Simulation summary

monoclinic BaB2S4 in Cc, (010)-oriented surface, outermost layer S, subsurface Ba, from the bulk band edges by HSE06 → ionization potential 6.18 eV
Pd2P2O7 in C2/c, (20-1) surface, ending in O over O, half a plane of Pd, P and O, from the bulk band edges by HSE06 → ionization potential 8.16 eV
triclinic BiMgO5As in P-1, (100)-oriented surface, outermost layer BiO, subsurface O, from the bulk band edges by HSE06 → ionization potential 6.82 eV
orthorhombic ZnMg3O4 in Cmmm, (201)-oriented surface, outermost layer ZnMg3O4, subsurface ZnMg3O4, from the bulk band edges by HSE06 → ionization potential 6.07 eV
monoclinic Ca6Sb2AsP in P2_1/c, Sb-site vacancy (VSb) by r2SCAN+rVV10 with HSE06 band edges → transition level above valence band (+3/+2) 0.35 eV, transition level below conduction band (+3/+2) 1.34 eV, transition level above valence band (+2/+1) 0.84 eV, transition level below conduction band (+2/+1) 0.85 eV, transition level above valence band (+1/0) 1.44 eV, transition level below conduction band (+1/0) 0.25 eV
(SbxRh1−x)2Te3 (x = 0.9585) in R-3m, random substitutional alloy by r2SCAN+rVV10 → formation energy -0.14 eV/atom
GaAlSb2 in I-42d, Sb on Ga's site, in the growth that favours it most by r2SCAN+rVV10 with HSE06 band edges → formation energy with Fermi level at valence band top (charge +2) 0.60 eV, formation energy with Fermi level at valence band top (charge +1) 0.92 eV, formation energy with Fermi level at valence band top (charge 0) 1.64 eV, formation energy with Fermi level at valence band top (charge -1) 2.96 eV, formation energy with Fermi level at valence band top (charge -2) 4.35 eV, formation energy with Fermi level at valence band top (charge -3) 6.14 eV
triclinic RhSrF6 in P-1, (10-1)-oriented surface, outermost layer F, subsurface F, F and SrRh by r2SCAN → outer atoms move out from slab middle (F) 0.03 Å
rhombohedral MgCsH3 in R-3m, substitutional Li impurity at the Mg site (LiMg), 6c site (0, 0, 0.38), in equilibrium with the host's decomposition products by r2SCAN with HSE06 band edges → formation energy with Fermi level at valence band top (charge +1) -0.64 eV, formation energy with Fermi level at valence band top (charge 0) 2.23 eV, formation energy with Fermi level at valence band top (charge -1) 3.40 eV
NaCl-type dysprosium antimonide, (100)-oriented surface, outermost layer DySb, subsurface DySb by r2SCAN+rVV10 → outer atoms move out from slab middle (Dy) -0.11 Å, outer atoms move out from slab middle (Sb) 0.11 Å
Sr2FeSbO6 in I4/m, (100) surface, ending in 2 O over Sr2FeSbO2 by r2SCAN+U → surface energy 1.33 J/m2
monoclinic CdCu2GeTeS3 in Cm, substitutional Sb impurity at the Ge site (SbGe) by r2SCAN with HSE06 band edges → transition level above valence band (+1/0) 0.69 eV, transition level below conduction band (+1/0) 0.51 eV, transition level above valence band (0/-1) 1.03 eV, transition level below conduction band (0/-1) 0.18 eV